a bilayer of MoSiGeN4 (N-Ge-N-Mo-N-Si-N from the bottom) on MoSi2N4 midway between AbBcBbA BaAcAaB and AbBcBbA CbBaBbC stacking, sites lettered from the bottom, anions in capitals, strained to a common lattice by r²SCAN+rVV10 (remark: not checked against measurements) => E − E(AbBcBbA BaAcAaB) 33.50 meV per unit cell, d_int (distance between the layers' facing atomic planes) 3.018 angstrom, Δφ (electrostatic potential in vacuum, above minus below) 583.7 mV
bilayer of MoSiGeN4 (N-Si-N-Mo-N-Ge-N from the bottom) on WSi2N4 with its upper layer shifted 7/12 of the cell's long diagonal from AbBcBbA AcCbCcA stacking, sites lettered from the bottom, anions in capitals, strained to a common lattice, AbBcBbA BaAcAaB is at 1/3 by r²SCAN+rVV10 (remark: not checked against measurements) => E − E(AbBcBbA BaAcAaB) 44.82 meV per unit cell, d_int (distance between the layers' facing atomic planes) 3.134 angstrom, Δφ (electrostatic potential in vacuum, above minus below) -577.4 mV
antiparallel bilayer of WGe2N4 midway between AbBcBbA BaAcAaB and AbBcBbA CbBaBbC stacking, sites lettered from the bottom, anions in capitals by HSE06-D3(BJ) on r²SCAN+rVV10 geometries (remark: not checked against measurements; sensitive to the layer spacing, which this method didn't relax) => E − E(AbBcBbA BaAcAaB) 54.90 meV per unit cell